Computed values

Task: estimate the optB88-vdW result for the Co5Ti(100) surface (space group No. 65) (7.0 Å thick film) (remark: doubtful).
Answer: near-Fermi-level density of states (DOS, window half-width ≈ 0.2 eV) 1.330 states/eV per atom, degree of spin polarisation around EF -65.28 % and largest local spin magnetic moment μ_spin 1.665 μB

Q: What does r2SCAN+D3(BJ)-ATM give for the YSrO(001) surface (space group No. 12) (7.8 Å thick film)?
A: The near-Fermi-level density of states (DOS, window half-width ≈ 0.2 eV) is 0.743 states/eV per atom.

Task: estimate the r2SCAN+D3(BJ) result for the PtMg2SrSi(100) surface (space group No. 107) (4.4 Å thick film) (remark: doubtful).
Answer: near-Fermi-level density of states (DOS, window half-width ≈ 0.2 eV) 0.424 states/eV per atom

Q: What does r²SCAN give for InPtRhHf (space group No. 119)?
A: The near-Fermi-level density of states (DOS, window half-width ≈ 0.2 eV) is 0.264 states/eV per atom and the ⟨vF⟩ is 3.491 10⁵ m/s.

Task: estimate the WC result for the Pd2AsTe(11-20) surface (space group No. 187) (9.9 Å thick film) (remark: doubtful).
Answer: near-Fermi-level density of states (DOS, window half-width ≈ 0.2 eV) 0.519 states/eV per atom

Task: estimate the r2SCAN+rVV10 result for In4Ni2MgCa (space group No. 38).
Answer: near-Fermi-level density of states (DOS, window half-width ≈ 0.2 eV) 0.398 states/eV per atom

Task: estimate the LDA result for a 2D form of PtSeTe (space group No. 164) (thickness of 2 layers).
Answer: near-Fermi-level density of states (DOS, window half-width ≈ 0.2 eV) 0.346 states/eV per atom

Q: What does rev-vdW-DF2 give for the Ag2Pt7(0001) surface (space group No. 162) (20.7 Å thick film)?
A: The near-Fermi-level density of states (DOS, window half-width ≈ 0.2 eV) is 1.165 states/eV per atom.

Task: estimate the r2SCAN+SOC result for the GaTi3N(100) surface (space group No. 127) (11.3 Å thick film).
Answer: near-Fermi-level density of states (DOS, window half-width ≈ 0.2 eV) 0.910 states/eV per atom

Q: What does HSE06 give for the GaZnPdRh(110) surface (space group No. 99) (8.6 Å thick film)?
A: The near-Fermi-level density of states (DOS, window half-width ≈ 0.2 eV) is 0.264 states/eV per atom.

Task: estimate the TM result for a 2D form of HfSTe (space group No. 156) (thickness of 2 layers).
Answer: near-Fermi-level density of states (DOS, window half-width ≈ 0.2 eV) 0.196 states/eV per atom

Task: estimate the HSE06 result for the Sr4S3(10-11) surface (space group No. 166) (10.9 Å thick film).
Answer: near-Fermi-level density of states (DOS, window half-width ≈ 0.2 eV) 0.226 states/eV per atom

Q: What does PBEsol give for the RuTi5(10-10) surface (space group No. 194) (9.4 Å thick film)?
A: The near-Fermi-level density of states (DOS, window half-width ≈ 0.2 eV) is 1.335 states/eV per atom.

Task: estimate the r²SCAN result for the NiCo3Mn4(100) surface (space group No. 139) (10.0 Å thick film).
Answer: near-Fermi-level density of states (DOS, window half-width ≈ 0.2 eV) 0.596 states/eV per atom, degree of spin polarisation around EF 38.84 % and largest local spin magnetic moment μ_spin 3.761 μB

Task: estimate the LDA result for the Ga2CuPtCa(100) surface (space group No. 119) (8.2 Å thick film).
Answer: near-Fermi-level density of states (DOS, window half-width ≈ 0.2 eV) 0.428 states/eV per atom

Q: What does PBEsol give for the Cu2NpGe2(100) surface (space group No. 139) (4.0 Å thick film)?
A: The near-Fermi-level density of states (DOS, window half-width ≈ 0.2 eV) is 1.464 states/eV per atom, the degree of spin polarisation around EF is 81.20 % and the largest local spin magnetic moment μ_spin is 3.703 μB.

Q: What does HSE06 give for the (001) surface of Sc2Ge (space group P4/nmm) (14.8 Å film)?
A: The near-Fermi-level density of states (DOS, window half-width ≈ 0.2 eV) is 0.268 states/eV per atom.

Q: What does HISS give for the In5TiSc4(110) surface (space group No. 123) (4.4 Å thick film)?
A: The near-Fermi-level density of states (DOS, window half-width ≈ 0.2 eV) is 0.245 states/eV per atom, the degree of spin polarisation around EF is 26.26 % and the largest local spin magnetic moment μ_spin is 1.476 μB.

Q: What does HISS give for the NiMoTiHf(110) surface (space group No. 216) (8.8 Å thick film)?
A: The near-Fermi-level density of states (DOS, window half-width ≈ 0.2 eV) is 0.493 states/eV per atom.

Task: estimate the HSE06 result for a (110) film of Pt4Pd5Zn4 (about 14 Å thick (on the ordered crystal's own axes), with Ir for the outermost Pt).
Answer: near-Fermi-level density of states (DOS, window half-width ≈ 0.2 eV) 0.365 states/eV per atom, degree of spin polarisation around EF -9.10 % and largest local spin magnetic moment μ_spin 0.971 μB

Task: estimate the AM05 result for the Ru(110) surface (space group No. 225) (12.0 Å thick film).
Answer: near-Fermi-level density of states (DOS, window half-width ≈ 0.2 eV) 1.186 states/eV per atom

Q: What does HSE06 give for the (001) surface of VPd (space group P4/nmm) (11.9 Å film) (remark: doubtful)?
A: The near-Fermi-level density of states (DOS, window half-width ≈ 0.2 eV) is 1.001 states/eV per atom.

Task: estimate the r²SCAN result for the SnRuMg2(11-20) surface (space group No. 194) (9.1 Å thick film).
Answer: near-Fermi-level density of states (DOS, window half-width ≈ 0.2 eV) 0.438 states/eV per atom

Task: estimate the optB88-vdW result for the Ir4Sc2Mg2B(101) surface (space group No. 139) (14.0 Å thick film).
Answer: near-Fermi-level density of states (DOS, window half-width ≈ 0.2 eV) 0.281 states/eV per atom